Q: What does r2SCAN+SOC give for the (11-20) rhombohedral Sn$_2$CuAu surface (space group R-3) (3.7-Å-thick slab) (remark: doubtful: it includes the strain energy of another functional's geometry)?
A: The surface energy is 0.60 J m-2.

Task: estimate the HSE06 hybrid DFT result for the (110) tetragonal ZnAu$_2$Y$_3$ surface (space group P4/mmm) (7.5-Å-thick slab) (remark: doubtful: it includes the strain energy of another functional's geometry).
Answer: surface energy 1.11 J m-2

Task: estimate the DFT (PBEsol) result for the (11-20) surface of BaLaTe2 (space group R-3m) (7.0 Å film).
Answer: surface energy 0.67 J m-2

Task: estimate the r2SCAN+D3(BJ)-ATM result for the (100) tetragonal SnCd$_2$GeAs$_4$ surface (space group I-42m) (5.9-Å-thick slab) (remark: doubtful: it includes the strain energy of another functional's geometry).
Answer: surface energy 0.70 J m-2

Q: What does SevenNet-l3i5 (machine-learned potential) give for the (010) orthorhombic Bi$_2$HgCaBa surface (space group Cmc2$_1$) (9.3-Å-thick slab)?
A: The surface energy is 0.30 J m-2.

Task: estimate the r2SCAN+rVV10 result for the (100) tetragonal SnCs$_2$Br$_4$I$_2$ surface (space group I4/mmm) (11.9-Å-thick slab).
Answer: surface energy 0.18 J m-2

Task: estimate the HSE06 hybrid DFT result for the (10-11) surface of ilmenite-type MgGeO3 (space group R-3) (12.3 Å film).
Answer: surface energy 1.69 J m-2

Q: What does DFT-LDA give for the (010) monoclinic Al$_2$In$_3$PSb$_4$ surface (space group Cm) (4.4-Å-thick slab) (remark: doubtful: it includes the strain energy of another functional's geometry)?
A: The surface energy is 0.53 J m-2.

Task: estimate the N12 result for the (101) tetragonal Al$_2$BaTe$_4$ surface (space group P4/nbm) (13.1-Å-thick slab) (remark: doubtful: it includes the strain energy of another functional's geometry).
Answer: surface energy 0.39 J m-2

Task: estimate the r2SCAN meta-GGA result for the (001) monoclinic BiCa$_2$F surface (space group P2$_1$/c) (13.8-Å-thick slab).
Answer: surface energy 0.44 J m-2

Q: What does r2SCAN meta-GGA give for the (10-10) surface of CrIr2 (space group P-62m) (12.4 Å film) (remark: doubtful: it includes the strain energy of another functional's geometry)?
A: The surface energy is 2.24 J m-2.

Q: What does r2SCAN meta-GGA give for the (100) surface of In2Al3P2As3 (space group Imm2) (6.1 Å film)?
A: The surface energy is 0.83 J m-2.

Task: estimate the DFT (PBEsol) result for the (10-10) hexagonal Al$_3$ZnMg$_3$Ge$_2$ surface (space group P-62m) (17.5-Å-thick slab).
Answer: surface energy 0.86 J m-2

Task: estimate the r2SCAN meta-GGA result for the (11-20) surface of Zr4GeC2S (space group P-6m2) (5.0 Å film).
Answer: surface energy 2.14 J m-2

Task: estimate the HSE12s result for the (11-20) surface of SrAu2AgAl2 (space group P-3m1) (8.8 Å film) (remark: doubtful: it includes the strain energy of another functional's geometry).
Answer: surface energy 0.95 J m-2

Q: What does HSE06 hybrid DFT give for the (11-20) trigonal BiZrHfSb surface (space group P-3m1) (10.3-Å-thick slab) (remark: doubtful: it includes the strain energy of another functional's geometry)?
A: The surface energy is 1.17 J m-2.